1. hexagonal ZnSrOTe (space group P63mc), -1.5% biaxial strain in the (10-10) plane: GGA-PBEsol (remark: without LO-TO splitting) highest Γ-point phonon frequency 578 cm-1